Simulation summary

With our DFT code (LDA), we obtain for ⅔ NC + ⅓ P on the C face of 3C-SiC(111) at +3% strain (remark: counted from the hydrogen-terminated face) a surface stress increment of -5.12 N/m.
Calculations on the Ge(111) surface with 2/3 ML CH3 and 1/3 ML H at a strain of +0.5% with PBEsol (remark: counted from the hydrogen-terminated face) yield a surface stress increment of 0.0149 N/m.
With PBEsol, we obtain for the (111) face of diamond strained by −1% with two-thirds of its sites occupied by hydrogen and one-third by fluorine (remark: counted from the hydrogen-terminated face) a surface stress increment of 0.0428 N/m.
Calculations on CN on the Si face of 3C-SiC(111) at +2.5% strain with our DFT code (LDA) (remark: counted from the hydrogen-terminated face) yield a surface stress increment of -1.63 N/m.
Calculations on the bromine-functionalized (111) Si face of cubic (3C) SiC at a strain of −2.5% with PBEsol (remark: counted from the hydrogen-terminated face) yield a surface stress increment of -10.8 N/m.
Calculations on ⅓ H + ⅓ I + ⅓ OH on Si(111) at −2% strain with PBEsol (remark: counted from the hydrogen-terminated face) yield a surface stress increment of 0.0193 N/m.
With our DFT code (LDA), we obtain for (111)-oriented silicon with a mixed monolayer (⅓ CN, ⅔ Cl) under an applied strain of −2% (remark: counted from the hydrogen-terminated face) a surface stress increment of -0.0618 N/m.
With our DFT code (LDA), we obtain for As/Ge(111) at +2.5% strain (remark: counted from the hydrogen-terminated face) a surface stress increment of 1.92 N/m.
With PBEsol, we obtain for ⅔ F + ⅓ SH on Si(111) (remark: counted from the hydrogen-terminated face) a surface stress increment of -0.131 N/m.
Calculations on C-face 3C-SiC(111) terminated with 2/3 H and 1/3 CF3 under +0.8% strain with PBEsol (remark: counted from the hydrogen-terminated face) yield a surface stress increment of -0.520 N/m.
Calculations on F/Si(111) at +1% strain with VASP (PBE) (remark: counted from the hydrogen-terminated face) yield a surface stress increment of -0.391 N/m.